## Ga4AlSb5 [I-4m2]
PET-MAD-S 1.6 (machine-learned potential) results
atomic volume: 29.0 Å³/atom

## Ca3WO6 [P21/c], +1.6% biaxial strain in the (001) plane
mBJ results
theoretical Eg^dir: 4.262 eV

## trigonal Al3PAs2 [P3m1], +2.4% isotropic strain within the (0001) plane
PBE+D3(BJ) results
atomic volume: 22.7 Å³/atom

## monoclinic InGaAlSb3 [Cm]
SevenNet-0 (machine-learned potential) results
atomic volume: 32.2 Å³/atom

## Zn5Se2Te3 [I-4m2]
PBE results
atomic volume: 27.0 Å³/atom

## trigonal Cd2ZnS3 [P3m1]
PBEsol results
incompressibility: 65 GPa

## cubic PbSrTi2O6 [Fm-3m]
MACE-MPA-0+D3(BJ) (machine-learned potential) results
E_f: -2.95 eV atom⁻¹

## tetragonal PbRu2HfO6 [P4/mmm]
PBEsol results
remark: without LO-TO splitting
maximum zone-center phonon frequency (no LO-TO splitting): 721 1/cm

## NiTa2O6 [P42/mnm]
r2SCAN results
magnetic moment per atom: 0.22 μ_B/atom

## cubic NiSbS [P213], +0.8% isotropic strain within the (001) plane
PBEsol results
density of states within about 0.4 eV of the Fermi energy: 0.444 states/eV per atom
strain energy Es: 1.372 meV/atom
average in-plane stress (σxx + σyy)/2 (tensile > 0): 1.879 GPa

## tetragonal SnCd3Se2Te2 [P4mm]
r²SCAN+rVV10 results
remark: doubtful: it includes the strain energy of another functional's geometry
E_f: -0.46 eV atom⁻¹

## NbMo3 [Cmmm]
SevenNet-l3i5 (machine-learned potential) results
lowest zone-center optical phonon frequency (negative if imaginary): 73.14 1/cm